Computed values

Calculations on MgSm₂Si₂ in P4/mbm, no. 127 with DFT (r2SCAN) (remark: 4f levels left out) yield a calculated band gap of 0.00 eV.